According to r2SCAN on r2SCAN+rVV10 geometries, a Cl atom (bonded to P, and to Hf of the surface; one of 2 alike) of intact adsorbed PCl3 on hydroxylated m-HfO2(-111) slab with 2.3 singly coordinated and 2.3 bridge-bonded OH groups per nm² of surface (coverage 0.76 × 10¹⁴ cm⁻²) (remark: at best metastable, as a reacted form is lower) has a net Bader charge of the chlorine atom in the ground state of -0.50 e, a Cl Bader charge (core-hole state, incl. hole charge) of 0.09 e, a gain in QTAIM electron population of the adsorbate due to the core hole (exaggerates the charge transfer) of 0.17 and a highest minus lowest initial-state Cl 2p3/2 core-level shift (CLS) among like atoms of 0.07 eV.

According to r2SCAN on r2SCAN+rVV10 geometries, a Cl atom (bonded to Si; accepting 2 H bonds from O; one of 2 alike) of intact adsorbed SiH2Cl2 on AlN(0001) with OH (θ = 3/4) and H2O (θ = 1/4) coadsorbed on separate top-layer Al atoms (coverage 1.00 × 10¹⁴ cm⁻²) (remark: the slab has an unscreened polarization field; the surface is metastable, as it has a lower form; at best metastable, as a reacted form is lower; a bond of the surface opens) has a net Bader charge of the chlorine atom in the ground state of -0.75 e, a Cl Bader charge (core-hole state, incl. hole charge) of 0.01 e and a gain in QTAIM electron population of the adsorbate due to the core hole (exaggerates the charge transfer) of 0.16.